DFT results

Formula  Space group  Case  Theory  Remark  ΔE_sub [eV]
ordered AgGaSe1.5Te0.5  C2, monoclinic  substitutional Sn impurity at the Ga site, 1 in 8  PET-MAD-S 1.6 (machine-learned potential)  -  1.2
Al3Ti4  Cmmm, orthorhombic  substitutional Si impurity at the Al site, 1 in 12  AM05  doubtful: it includes the strain energy of another functional's geometry  -0.8
AlV3  Pm-3n, cubic  substitutional Ti impurity at the Al site, 1 in 8  HSE06  doubtful: it includes the strain energy of another functional's geometry  0.8
cubic double perovskite strontium aluminum tantalate  -  substitutional Se impurity at the Ta site, 1 in 4  HSE06  doubtful: it includes the strain energy of another functional's geometry  10.7
Ir4VLa2Si3  P-4m2, tetragonal  substitutional Ge impurity at the Si site (5-fold site), 1 in 9  OFR2  doubtful: it includes the strain energy of another functional's geometry  0.6
CuY2Mg3  R-3m, rhombohedral  substitutional Ag impurity at the Cu site, 1 in 4  PBEsol  -  -0.6
Sc4CS3  I4/mmm, tetragonal  substitutional Se impurity at the S site (site 2 of 2), 1 in 12  HSE06  -  0.9
B2 RuAl  Pm-3m  Y substituting for Ru, 1 in 16  HSE06  -  1.2
ordered AlSCl0.5Br0.5  Cm, monoclinic  substitutional Te impurity at the S site (site 2 of 2), 1 in 12  HSE06+D3(BJ)  -  1.6
Zr2CaTeO8  Cmmm, orthorhombic  substitutional Cl impurity at the O site (next to 1 Ca, 1 Te and 1 Zr), 1 in 16  r2SCAN+D3(BJ)  -  2.9
strontium orthostannate (Sr2SnO4)  Cmce, orthorhombic  substitutional Te impurity at the Sn site, 1 in 4  PBEsol  -  2.8
Al2Nb3ZrC2  P3m1, trigonal  substitutional B impurity at the C site (next to 3 Nb and 3 Zr), 1 in 8  r2SCAN+D3(BJ)  doubtful  0.9
Cu7LaO12  Im-3, cubic  substitutional Pt impurity at the Cu site (6-fold site), 1 in 14  HSE06  doubtful: it includes the strain energy of another functional's geometry  -2.0
NiIrV6  Pm-3, cubic  substitutional Au impurity at the Ir site, 1 in 4  GAM  -  2.3
GaIr3Y2Si4  C222, orthorhombic  substitutional Sn impurity at the Si site (site 3 of 3), 1 in 12  r2SCAN  -  0.8
Zr3Ti3Sn2Si  P-62m  Mo substituting for Zr, 1 in 9  r2SCAN  -  1.6
Sc5S6  C2/m  In substituting for Sc (site 3 of 3), 1 in 15  GAM  -  3.3
Co3Ta  I4/mmm, tetragonal  substitutional W impurity at the Ta site, 1 in 8  PBEsol  -  0.4
Au8Pd3  C2/m, monoclinic  substitutional Hg impurity at the Au site (site 3 of 4), 1 in 24  mBEEF  doubtful: it includes the strain energy of another functional's geometry  0.0
Ni2Ti4O  Fd-3m, cubic  substitutional Fe impurity at the Ni site, 1 in 8  r2SCAN  -  0.8
MgCa2AsSb  Cmc21, orthorhombic  substitutional Sc impurity at the Ca site (9-fold site), 1 in 12  optB88-vdW  doubtful: it includes the strain energy of another functional's geometry  1.1
Y4P3Se  I4/mmm, tetragonal  substitutional Bi impurity at the Y site (next to 5 P and 1 Se), 1 in 16  PET-OMat-S (machine-learned potential)  -  4.2
MoZrCN  P3, trigonal  substitutional Sn impurity at the Zr site (3-fold site), 1 in 9  PET-OMat-S (machine-learned potential)  -  3.3
Ru2B3  P63/mmc, hexagonal  substitutional Sc impurity at the Ru site, 1 in 16  r2SCAN  -  1.4